Formula & Space group & Theory & Remark & Formation energy [eV atom⁻¹] & expt. \\
\hline
LaPd4Si & Cmmm & RPA@r2SCAN & doubtful: it includes the strain energy of another functional's geometry & -0.8 & - \\
Cs3KRb2O6 & No. 44 & SevenNet-l3i5 (machine-learned potential) & - & -1.0 & - \\
Sc4CoAu2Ga & No. 166 & DFT-r2SCAN & - & -0.6 & - \\
BaIn2O4 & No. 11 & SevenNet-0 (machine-learned potential) & - & -1.9 & - \\
Zr2Si & No. 129 & PET-MAD-S 1.6 (machine-learned potential) & - & -0.7 & Zr2Si (I4/mcm): formation enthalpy = -49.8 kcal/mol (298 K) \\
K5AuAs2 & No. 166 & DFT-HSE06 & - & -0.5 & - \\
La3LuCu4Sn2 & No. 38 & SOGGA & doubtful: it includes the strain energy of another functional's geometry & -0.4 & - \\
Ir2Ni4In2C & No. 123 & DFT-HSE06 & doubtful: it includes the strain energy of another functional's geometry & -0.2 & - \\
SrSiOSe2 & P212121 & SOGGA & - & -1.8 & - \\
Ni2AgCu3Al2 & No. 160 & DFT (LDA) & doubtful: it includes the strain energy of another functional's geometry & -0.2 & - \\
Sr2SeI2 & No. 164 & r2SCAN+rVV10 & - & -2.3 & - \\
Al3SiCP2N & No. 8 & DFT-PBEsol & - & -0.4 & - \\